First-principles data

r2SCAN+DMFT at 600 K with a fixed double counting, paramagnetic, with an assumed rate for phonons run on Ga2Fe3Mn3 (Pmmm) finished: resistivity at 600 K by DMFT = 142 μΩ cm, paramagnet's Seebeck coefficient at 600 K by DMFT = 0.0 μV/K
r2SCAN+DMFT at 600 K with a fixed double counting, paramagnetic, with an assumed rate for phonons run on Zr6Co16Ge7 (Fm-3m) (remark: with mostly assumed scattering) finished: resistivity at 600 K by DMFT = 166 μΩ cm, paramagnet's Seebeck coefficient at 600 K by DMFT = 11 μV/K
r2SCAN+DMFT at 600 K with a fixed double counting, paramagnetic, with an assumed rate for phonons run on Ni2MnMg3 (Fd-3m) finished: resistivity at 600 K by DMFT = 110 μΩ cm, Seebeck coefficient at 600 K by DMFT = 6.7 μV/K
r2SCAN+DMFT at 600 K with a fixed double counting, paramagnetic, with an assumed rate for phonons run on Mn3Ti2Ge (P63/mmc) finished: resistivity at 600 K by DMFT = 97 μΩ cm
r2SCAN+DMFT at 600 K with a fixed double counting, paramagnetic, with an assumed rate for phonons run on Co2GdGe2 (I4/mmm) (remark: with mostly assumed scattering) finished: resistivity at 600 K by DMFT = 45.3 μΩ cm, paramagnet's Seebeck coefficient at 600 K by DMFT = 31 μV/K
r2SCAN+DMFT at 600 K with a fixed double counting, paramagnetic, with an assumed rate for phonons run on AlMnCu2 Heusler alloy finished: resistivity at 600 K by DMFT = 148 μΩ cm, Seebeck coefficient at 600 K by DMFT = 14.5 μV/K
r2SCAN+DMFT at 600 K with a fixed double counting, paramagnetic, with an assumed rate for phonons run on Sn6Mn6Lu (P6/mmm) finished: resistivity at 600 K by DMFT = 226 μΩ cm, paramagnet's Seebeck coefficient at 600 K by DMFT = -3 μV/K
r2SCAN+DMFT at 600 K with a fixed double counting, paramagnetic, with an assumed rate for phonons run on FeMnGe2 (P21), double counting: fixed, bands: r2scan, kelvin: 600 finished: resistivity at 600 K by DMFT = 237 μΩ cm
r2SCAN+DMFT at 600 K with a fixed double counting, paramagnetic, with an assumed rate for phonons run on Al3Fe14Dy2 (R-3m) finished: resistivity at 600 K by DMFT = 139 μΩ cm
r2SCAN+DMFT at 600 K with a fixed double counting, paramagnetic, with an assumed rate for phonons run on InCo2Nd2 (Cmmm) (remark: with mostly assumed scattering) finished: resistivity at 600 K by DMFT = 75 μΩ cm, Seebeck coefficient at 600 K by DMFT = -15.8 μV/K
r2SCAN+DMFT at 600 K with a fixed double counting, paramagnetic, with an assumed rate for phonons run on Ga16Co3Gd4 (P4/mmm) (remark: with mostly assumed scattering) finished: resistivity at 600 K by DMFT = 88 μΩ cm, Seebeck coefficient at 600 K by DMFT = -16.8 μV/K
r2SCAN+DMFT at 600 K with a fixed double counting, paramagnetic, with an assumed rate for phonons run on Pd9Mn7 (I4/mmm) finished: resistivity at 600 K by DMFT = 111 μΩ cm, Seebeck coefficient at 600 K by DMFT = 28.4 μV/K
r2SCAN+DMFT at 600 K with a fixed double counting, paramagnetic, with an assumed rate for phonons run on Mn8Si2B3 (Pmmn) finished: resistivity at 600 K by DMFT = 146 μΩ cm, paramagnet's Seebeck coefficient at 600 K by DMFT = -5 μV/K
r2SCAN+DMFT at 600 K with a fixed double counting, paramagnetic, with an assumed rate for phonons run on In4Co2Tc (P4/mmm) (remark: with mostly assumed scattering) finished: resistivity at 600 K by DMFT = 58 μΩ cm